r²SCAN+SOC run on tetragonal ordered Hf0.5Ti0.5Au in P4mm, at 7.5 gigapascals finished: average volume per atom = 17.2 Å3/atom
DD-RSH-CAM run on BaSrAsI in R3m finished: calculated lowest direct bandgap = 2.586 eV
BEEF-vdW run on cubic Mo6RuAg in Pm-3 finished: D(E) averaged from about 0.2 eV below to about 0.2 eV above EF = 1.263 states/eV per atom
DFT (r2SCAN) run on rhombohedral Ba2MgCu in R3m, using the Ba2MgPd cell parameters finished: electron-phonon resistivity at 300 K = 53.4 micro-ohm cm
DFT (PBEsol) run on Pb4CdSnSe6 in P-3m1 (remark: doubtful: the gap is so narrow that the bands may be crossed or inverted) finished: calculated lowest direct bandgap = 0.092 eV
r²SCAN+rVV10 run on trigonal ReSn2S2Se4 in P3m1 finished: D(E) averaged from about 0.2 eV below to about 0.2 eV above EF = 0.294 states/eV per atom, shear modulus (VRH average) = 19.36 GPa, Young's modulus (Voigt–Reuss–Hill average) = 48.05 GPa, c11 = 98.94 GPa, c12 = 22.31 GPa, c13 = 12.01 GPa
SevenNet-l3i5+D3(BJ) (machine-learned potential) run on rhombohedral GdFClI in R3m finished: lowest ω_opt(Γ) (< 0 if imaginary) = 68.33 1/cm
SevenNet-0 (machine-learned potential) run on rhombohedral ScInSSe in R3m finished: shear modulus (VRH average) = 12.44 GPa, Young's modulus (Voigt–Reuss–Hill average) = 32.91 GPa, c11 = 56.91 GPa, c12 = 21.11 GPa, c13 = 18.10 GPa, c33 = 50.99 GPa
hybrid DFT (HSE06) run on tetragonal BaHgGa2Al in I-4m2 finished: lowest ω_opt(Γ) (< 0 if imaginary) = 55.91 1/cm
AM05 run on Ti4Zn in I4/mmm, +1.2% biaxial strain in the (100) plane finished: average volume per atom = 16.1 Å3/atom
GAM run on trigonal Cd5HgSe4Te2 in P3m1, uniaxial strain ∥ [11-20]: +4.5% (remark: without LO-TO splitting) finished: highest Γ-point phonon frequency = 169 1/cm
DFT (r2SCAN) run on V2InN in P63/mmc finished: average volume per atom = 13.0 Å3/atom
DFT (PBEsol) run on monoclinic hafnium oxide in P21/c, uniaxial strain ∥ [001]: +2% finished: E_strain = 2.870 meV atom⁻¹, uniaxial stress (tension positive) = 4.534 GPa
DFT (r2SCAN) run on AgLa2Y in I-4m2 finished: formation enthalpy = 0.05 eV/atom
hybrid DFT (HSE06) run on TaSi in Pnma, -1% uniaxial strain along [001] finished: lowest ω_opt(Γ) (< 0 if imaginary) = 104.3 1/cm
MN15-L run on monoclinic SnHfO3 in P21/m finished: reciprocal of the direction-averaged inverse hole effective mass = 0.908 m_0
RPA@r²SCAN run on rhombohedral TiV2C2 in R-3m finished: formation enthalpy = -0.66 eV/atom
r²SCAN+SOC run on monoclinic Ba2SrCu6Ga3 in C2/m finished: alloy formation enthalpy from the R-3m parent compounds BaCu2Ga and SrCu2Ga = 3.325 meV atom⁻¹
MACE-MPA-0 (machine-learned potential) run on monoclinic YVOSe2 in C2/m (remark: without LO-TO splitting) finished: highest Γ-point phonon frequency = 423 1/cm
DFT (PBEsol) run on trigonal Zr4CN3 in P-3m1 (remark: without LO-TO splitting) finished: highest Γ-point phonon frequency = 676 1/cm
r²SCAN+D3(BJ)-ATM run on monoclinic InSb3STe2Se3 in Cm finished: alloy formation enthalpy from the Cm parent compounds InSb3STe5 and InSb3SSe5 = -0.852 meV atom⁻¹
hybrid DFT (HSE06) run on ScAsO4 in Pbcn finished: electron band mass = 1.84 m_0
r²SCAN-L run on hexagonal ZnTa3B8 in P6/mmm finished: formation enthalpy = -0.39 eV/atom
hybrid DFT (HSE06) run on TaNbTiN3 in Amm2 (remark: doubtful: it includes the strain energy of another functional's geometry) finished: formation enthalpy = -1.32 eV/atom